r²SCAN predicts that Sr3Au2SnPb3 (space group Cm) has an electronic DOS in a window of about ±0.4 eV centered on the Fermi energy of 0.375 states/eV per atom, a VRH shear modulus G of 18.06 GPa, a Young's modulus E in the Hill approximation of 47.23 GPa, a maximum phonon frequency at Γ (simulation cell) of 148.1 cm⁻¹, a mixing enthalpy with respect to C2/m Sr3Au2Sn4 and C2/m Sr3Au2Pb4 of 5.760 meV/atom and a Poisson's ratio (Hill) of 0.307.
r2SCAN+rVV10 gives Sc substituting for Zr in ZrMn4In (space group F-43m) (1 in 4) an electronic DOS in a window of about ±0.4 eV centered on the Fermi energy of 0.643 states/eV per atom, a spin polarisation in the vicinity of the Fermi level of -11.86 %, a M_tot per cell of 52.96 μB and a maximum local spin moment of 3.681 μB.
r²SCAN predicts that Cr4CP3 (space group No. 5) has an electronic DOS in a window of about ±0.4 eV centered on the Fermi energy of 0.644 states/eV per atom and a mixing enthalpy with respect to Cmcm CrP and Cmcm CrC of 104.4 meV/atom.
HSE12s gives Al substituting for Pt in PtMn (space group P4/mmm) (1 in 16) (remark: doubtful: the run may have ended in a false, metastable or unconverged electronic or spin state) an electronic DOS in a window of about ±0.4 eV centered on the Fermi energy of 0.238 states/eV per atom and a maximum local spin moment of 4.411 μB.
HSE predicts that Si substituting for Sb in Ca3InNSb2 (space group Immm) (1 in 10) has an electronic DOS in a window of about ±0.4 eV centered on the Fermi energy of 0.219 states/eV per atom.
GGA-PBEsol predicts that S on the Te site (S_Te) in MgPd7Te2 (space group No. 69) (on 1 of 6 sublattice sites) has an electronic DOS in a window of about ±0.4 eV centered on the Fermi energy of 0.482 states/eV per atom.
HSE gives As on the Ge site (As_Ge) in Sc2Rh5B2Ge (space group No. 127) (on 1 of 4 sublattice sites) an electronic DOS in a window of about ±0.4 eV centered on the Fermi energy of 0.181 states/eV per atom.
GGA-PBEsol gives Ag on the Mn site (Ag_Mn) (next to 1 Fe, 1 Mn, 8 Ni and 2 Pt) in Mn2Fe3Pt3Ni8 (space group No. 6) (on 1 of 4 sublattice sites) an electronic DOS in a window of about ±0.4 eV centered on the Fermi energy of 0.973 states/eV per atom, a spin polarisation in the vicinity of the Fermi level of -24.19 %, a M_tot per cell of 38.51 μB and a maximum local spin moment of 3.444 μB.